Calculations on CsNpBr4 (space group Cmcm) with r²SCAN+U yield an occupation n_5p per Cs atom of 6.0, an occupied Cs 5p band center relative to the valence band maximum of -7.69 eV, an occupation n_6d per Np atom of 1.7, an occupation n_5f per Np atom of 4.2, an occupied Np 5f band center relative to the valence band maximum of -0.42 eV and an occupation n_4p per Br atom of 5.4. With r2SCAN, we obtain for Y6BiO12 (space group R-3) an E_above_hull of 15 meV/atom, an atomisation energy per atom of 6.46 eV atom⁻¹, a density of 5.86 g/cc and a ΔE_f with SOC of -3.224 eV atom⁻¹. With r2SCAN, we obtain for Sr2Au4Ga3Si (space group P-4m2) a V_zz(Sr) of 1.24 ×10²¹ V/m², a η of the EFG at Sr of 0.60, a magnitude of C_Q(Sr) of 9.15 MHz, a maximum strontium nuclear quadrupole resonance (NQR) frequency of 1.48 MHz, a V_zz(Si) of -2.40 ×10²¹ V/m² and a η of the EFG at Si of 0.00. With r2SCAN, we obtain for MnCoAlB2 (space group Amm2) a minimum B–B interatomic distance of 1.75 angstrom, a Co–B nearest-neighbor distance of 2.14 angstrom, a Mn–B nearest-neighbor distance of 2.14 angstrom and an Al–B nearest-neighbor distance of 2.23 angstrom. Calculations on RbNaPaS3 (space group P21/m) with r²SCAN+rVV10 yield a N_v at 300 K of 1.1e+21 cm^-3, an energy offset ΔE to the next same-spin valence band of 0.00 eV and an energy offset to the valence-band maximum of the other spin channel of 2.02 eV. With r2SCAN, we obtain for ordered Hf1.5Ti0.5CSe (space group P3m1) a width of the hyperbolic region of 0.00 eV and a mean imaginary part of the interband dielectric function from 800 to 2500 nm of 32. Calculations on Cs4Pb3Cl10 (space group I4/mmm) with r²SCAN+rVV10 yield a Bader partial charge averaged over Cs sites of 0.89 e, a Bader partial charge averaged over Pb sites of 1.31 e and a Bader partial charge averaged over Cl sites of -0.75 e. Calculations on La2PtAl3 (space group R-3m) with r2SCAN yield an unscreened plasma energy of the conduction electrons of 4.23 eV, a minimum Drude plasma frequency over polarization directions of 4.08 eV, a first (lowest) plasmon energy of 13.42 eV, a quasi-static Q_LSPR (−ε_1/ε_2) at 633 nm of 0.28, a percentage of solar radiation absorbed by an opaque slab of 35 % and a luminous transmittance of a 10 nm thick film of 21 %. Calculations on Sc2HfPt3Ge3 (space group Amm2) with r2SCAN (remark: metallic, and in good metals electrons carry most of the heat) yield a Pugh's ductility index (B/G) of 2.45, a longitudinal wave velocity of 4.66 km/s, a S-wave velocity V_S of 2.39 km/s, an average sound speed v_avg of 2.68 km/s, a θ_D of 311 K and a κ_ph,min of 0.80 W/m-K. With r2SCAN, we obtain for K3Pa2UN6 (space group C2/m) an E_above_hull of 0.0 meV/atom, an atomisation energy per atom of 5.48 eV atom⁻¹, a density of 7.05 g/cc and a ΔE_f with SOC of -1.383 eV atom⁻¹. Calculations on ScAl2Sn (space group I4/mmm) with r2SCAN yield a N(E_F) including spin-orbit coupling of 0.32 per eV per atom. With r²SCAN+rVV10, we obtain for C12H34Cl6O14Tb2 (space group P-1) a formation energy of -0.91 eV atom⁻¹. Calculations on C10H18CuN4O14P4 (space group P-1) with r²SCAN+rVV10 yield a H–O nearest-neighbor distance of 0.99 angstrom, a N–H nearest-neighbor distance of 1.04 angstrom, a H–C nearest-neighbor distance of 1.07 angstrom, a N–C nearest-neighbor distance of 1.33 angstrom, a C–O nearest-neighbor distance of 1.42 angstrom and a P–O nearest-neighbor distance of 1.49 angstrom. With r2SCAN, we obtain for LaAuIn5 (space group P4/mmm) an occupation n_5s per In atom of 1.2, a band center ε_5s − E_F of occupied In states of -5.49 eV, an occupation n_5p per In atom of 1.9 and a band center ε_5p − E_F of occupied In states of -3.20 eV. Calculations on AgAu5Zn (space group P4/mmm) with r2SCAN yield an average Bader volume of Ag of 15.2 Å³, an average Bader volume of Au of 19.7 Å³ and an average Bader volume of Zn of 11.0 Å³. With r²SCAN+rVV10, we obtain for C11H14O3S2 (space group P21) an E_above_hull of 166 meV/atom, an atomisation energy per atom of 4.65 eV atom⁻¹ and a density of 1.47 g/cc.